PBEsol + non-self-consistent spin-orbit coupling on rescaled r2SCAN geometries predicts that a free-standing (100) nanofilm (thickness 1.16 nm) of Ir [Fm-3m] (6 ML, T = 300 K, I ∥ [011]) (remark: not checked against measurements) has a ballistic conductance per unit width at E − EF = -0.2 eV of 22.5 G₀/nm, a ballistic conductance per unit width at E − EF = -0.1 eV of 21.8 G₀/nm, a ballistic conductance per unit width at E − EF = +0.1 eV of 21.8 G₀/nm and a ballistic conductance per unit width at E − EF = +0.2 eV of 21.6 G₀/nm.
r2SCAN predicts that a free-standing (110) nanofilm (thickness 0.67 nm) of Mo [Im-3m] (3 ML, T = 300 K, I ∥ [1-1-1]) (remark: not checked against measurements) has a ballistic conductance per unit width at E − EF = -0.2 eV of 14.3 G₀/nm, a ballistic conductance per unit width at E − EF = -0.1 eV of 13.5 G₀/nm, a ballistic conductance per unit width at E − EF = +0.1 eV of 13.9 G₀/nm and a ballistic conductance per unit width at E − EF = +0.2 eV of 14.2 G₀/nm.